Simulation summary

- reaction Al(iPr-amd)Cl* → Al(iPr-amd)* + Cl* on Al/Cu-terminated θ-CuAl2(101), iPr-amd: N,N'-diisopropylacetamidinate: RPBE//rev-vdW-DF2 (remark: the top lies below the separated reactants or products) ETS − EIS, with the adsorbed reactant as initial state -0.22 eV